Simulation summary

With r2SCAN+rVV10//rev-vdW-DF2, we obtain for adsorbed AlH(CH3) on Al/Ni-terminated NiAl(110) (remark: the same calculation in rev-vdW-DF2 missed its lab check) a ΔE_form with Al(s) and CH4(g) as reference states of -0.67 eV.

With r2SCAN, we obtain for As on Si's site next to a vacancy of C in 4H-SiC in P63mc (in its lowest form at each charge) (remark: not checked against measurements) a relaxation volume of the defect with charge +1, electron chemical potential at the VBM of 1.8 Å³, a relaxation volume for q = +1, E_F at the CBM of 2.2 Å³, a rate of change of the formation energy with equibiaxial tensile strain in (001), charge +1, Fermi level at the top of the valence band of 103 meV/% and a formation energy strain slope, uniaxial tension ∥ [100], q = +1, E_F − E_VBM = 0 of 41 meV/%.

Calculations on SiH(NMe2)3 adsorbed on bare TiN(100) (associative (non-dissociative) adsorption at 0.86 nm⁻²) with r2SCAN+rVV10 yield a Bader charge on the adsorbate (net, positive for electron loss) of 0.09 e and a work function change upon adsorption of -0.32 eV.

With PBE0-D3(BJ)//ωB97X-D3(BJ), we obtain for gaseous ZnMe2(SMe2) (name: (dimethyl sulfide)dimethylzinc) (remark: not checked against measurements; the ion is at best metastable) a VDE of the anionic complex of weakly interacting fragments of 3.30 eV.